With DFT-r2SCAN, we obtain for Bi24Sb2O41 [P222] a hydrostatic charge constant (d_h) of 0.0 pC/N, a maximum shear piezoelectric coefficient of 49.3 pC/N and a maximum thickness-shear mode (TSM) coupling k² of 2.9 %.

Calculations on Y3GaO6 [Cmc21] with DFT-r2SCAN yield a hydrostatic charge constant (d_h) of 0.373 pC/N, an algebraically smallest principal piezoelectric strain constant under a polar-axis field of -1.1 pC/N, a maximum shear piezoelectric coefficient of 5.6 pC/N and a maximum thickness-shear mode (TSM) coupling k² of 1.4 %.

Calculations on CuZn2GaS4 [I-42m] with DFT-r2SCAN yield a hydrostatic charge constant (d_h) of 0.0 pC/N, a maximum shear piezoelectric coefficient of 2.3 pC/N and a maximum thickness-shear mode (TSM) coupling k² of 0.3 %.

Calculations on InAl7N8 [Cm] with DFT-r2SCAN yield a hydrostatic charge constant (d_h) of 0.6 pC/N, a maximum shear piezoelectric coefficient of 6.5 pC/N and a maximum thickness-shear mode (TSM) coupling k² of 6.2 %.

Calculations on ZnGa2GeN4 [I-42m] with DFT-r2SCAN yield a hydrostatic charge constant (d_h) of 0.0 pC/N, a maximum shear piezoelectric coefficient of 2.4 pC/N and a maximum thickness-shear mode (TSM) coupling k² of 1.0 %.

Calculations on BiTeO4 [Cc] with r2SCAN+rVV10 yield a hydrostatic charge constant (d_h) of 3.1 pC/N, a maximum shear piezoelectric coefficient of 73.2 pC/N and a maximum thickness-shear mode (TSM) coupling k² of 22.2 %.

With r2SCAN+rVV10, we obtain for MgSiAsP [I212121] a hydrostatic charge constant (d_h) of 0.0 pC/N, a maximum shear piezoelectric coefficient of 7.3 pC/N, a maximum thickness-shear mode (TSM) coupling k² of 1.1 % and a clamped piezoelectric film sensing FoM of 3.0 GV/m.

With DFT-r2SCAN, we obtain for Li2ZrWO6 [R3] a hydrostatic charge constant (d_h) of 3.9 pC/N, an algebraically smallest principal piezoelectric strain constant under a polar-axis field of -0.6 pC/N, a maximum shear piezoelectric coefficient of 34.5 pC/N and a maximum thickness-shear mode (TSM) coupling k² of 23.3 %.

With DFT-r2SCAN, we obtain for LaGeBO5 [P31] a hydrostatic charge constant (d_h) of 0.8 pC/N, an algebraically smallest principal piezoelectric strain constant under a polar-axis field of -1.0 pC/N, a maximum shear piezoelectric coefficient of 4.5 pC/N, a maximum thickness-shear mode (TSM) coupling k² of 1.1 % and a clamped piezoelectric film sensing FoM of 4.13 GV/m.

With DFT-r2SCAN, we obtain for GaAlSb2 [P-4m2] a hydrostatic charge constant (d_h) of 0.0 pC/N, a maximum shear piezoelectric coefficient of 4.2 pC/N and a maximum thickness-shear mode (TSM) coupling k² of 0.6 %.